DFT results

HfZr3O8 (space group I-42m), Bi substituting for Zr (site 1 of 2), 16.7% Bi by GGA-PBE -> net spin moment of the cell 0.999 μB, largest spin moment on one atom 0.166 μB
Sn2GeSi3N8 (space group C2), In substituting for Si (site 1 of 2), 1 in 6 by GGA-PBE -> net spin moment of the cell 1 μB, largest spin moment on one atom 0.181 μB